Q: What does rev-vdW-DF2 give for the reaction Al(N(CH3)2)3* + RuCl4* → Al(N(CH3)2)3Cl* + RuCl3* on Al/Ru-terminated RuAl(110) (remark: further bonds break past the saddle)?
A: The length of the breaking Ru-Cl bond in the transition state is 3.56 angstrom, the TS Al···Cl distance (bond formation) is 2.58 angstrom, the imaginary frequency of the transition state (magnitude, rigid slab) is 56 cm-1, the net Bader charge of the adsorbate at the transition state is -1.92 e and the ΔE$_{ZPE}$‡ for the forward reaction is 0.03 eV.

Task: estimate the rev-vdW-DF2 result for the surface reaction RuCl₂(CO)₃_ads → RuCl(CO)₃_ads + Cl_ads on Ru(0001) with 9.8 × 10¹⁴ cm⁻² of preadsorbed H (A = 1.02 nm²).
Answer: length of the breaking Ru-Cl bond in the transition state 3.02 angstrom, imaginary frequency of the transition state (magnitude, rigid slab) 79 cm-1, net Bader charge of the adsorbate at the transition state -0.82 e and ΔE$_{ZPE}$‡ for the forward reaction -0.01 eV